## Al1 Bi2 O12 Sc1 Sr4 (P-1)
r²SCAN+rVV10 results
net spin moment: 0.0 μ_B/atom

## Ge1 O8 Sn3 (P2)
r²SCAN results
net spin moment: 0.0 μ_B/atom

## Be2 Sb2 Si2 Zr3 (P-3m1)
r²SCAN results
net spin moment: 0.0 μ_B/atom

## PaAs (Fm-3m)
r²SCAN results
net spin moment: 0.0 μ_B/atom

## Al3 Fe4 (I4/mmm)
r²SCAN results
net spin moment: 0.0 μ_B/atom

## La7 O24 Sc8 Th1 (P-1)
r²SCAN results
net spin moment: 0.0 μ_B/atom

## O1 Pb1 (I4_1/a)
HSE results
net spin moment: 0.0 μ_B/atom

## Hf2 O7 Te1 (P2_1/c)
r²SCAN results
net spin moment: 0.0 μ_B/atom

## Nb1 O5 Sb1 (Cc)
HSE results
net spin moment: 0.0 μ_B/atom

## Te3 Y2 (Fddd)
r²SCAN results
net spin moment: 0.0 μ_B/atom

## Bi2SCl4 (P21/m)
r²SCAN+rVV10 results
net spin moment: 0.0 μ_B/atom

## Ag3 O12 Pb1 Ru4 (R3m)
r²SCAN results
net spin moment: 0.0 μ_B/atom

## MgMnCr5Te8 (C2/m)
r²SCAN results
net spin moment: 1.5 μ_B/atom

## Pd3As4P2 (Pca21)
r²SCAN results
net spin moment: 0.0 μ_B/atom

## Li2TaNbO4 (Amm2)
r²SCAN+rVV10 results
net spin moment: 0.0 μ_B/atom

## Ca11 Co3 O48 Se16 Tl2 (C2)
r²SCAN+U results
remark: the magnetic order is undecided
net spin moment: 0.1 μ_B/atom

## La1 Ru2 Th1 (Pmmn)
r²SCAN results
net spin moment: 0.0 μ_B/atom

## S3 Se1 Si8 Zr12 (P-1)
r²SCAN results
net spin moment: 0.0 μ_B/atom

## O7 Sc3 Ta1 (C222_1)
r²SCAN results
net spin moment: 0.0 μ_B/atom

## Pb3CdS4 (R-3m)
r²SCAN+rVV10 results
net spin moment: 0.0 μ_B/atom

## C3 N1 Nb2 Sc1 Ti1 (P4/nmm)
r²SCAN results
net spin moment: 0.0 μ_B/atom

## Ge15 Ir1 O48 P1 Sn7 (P1)
r²SCANh results
net spin moment: 0.0 μ_B/atom

## Ti4Ta7WRe3Al (Fm-3m)
GGA-PBEsol results
net spin moment: 0.0 μ_B/atom

## Be4 Cd1 Te5 (I-4m2)
r²SCAN+rVV10 results
net spin moment: 0.0 μ_B/atom